Compound, Symmetry, System, Theory, Calculated band gap [eV]
Pt2Se3, Cmcm, -, DFT-HSE06, 0.00
LaMnSb2, P4/nmm, lattice fixed to that of YMnSb2, DFT-HSE06, 0.00